Simulation summary

[DD-r2SCAN] rutile GeO2 [P42/mnm], N on O's site, in its lowest form at each charge (remark: not checked against measurements): relaxation volume ΔV_rel of the 0 charge state = 2.2 Å^3
[DD-r2SCAN] beta-Ga2O3 [C2/m], Re_Ga, lowest-energy configuration for each charge state (remark: not checked against measurements): charge-state +3 relaxation volume, Fermi level pinned to the valence band edge = 5.7 Å^3, defect relaxation volume in charge state +3 at EF = E_CBM = 27.3 Å^3
[GGA-PBEsol] delta-TiN, Pd_Ti (remark: not checked against measurements): Ω_rel = 4.9 Å^3, minimum dE_f/dε over defect orientations for biaxial tensile strain in the (001) plane = -163 meV/%, (dE_f/dε_∥)_max over orientations, (001) biaxial strain, tension positive = -115 meV/%, rate of change of the formation energy with uniaxial-stress tensile strain along [100], lowest value over orientations = -88 meV/%, rate of change of the formation energy with uniaxial-stress tensile strain along [100], highest value over orientations = -48 meV/%
[r2SCAN (VASP)] InP [F-43m], Al on In's site at the coherent twin boundary on (111), ortho-twin, in the 0 charge state: relaxation volume far from the fault = -13.5 Å^3